Simulation summary

According to DD-RSH-CAM, a Na atom occupying a C lattice site (NaC) in 3C-carborundum (remark: this charge state isn't settled) has a Na–Si nearest-neighbour bond length for charge 0 of 2.35 Å and a Δr(Na) from the lattice site, q = 0 of 0.95 Å.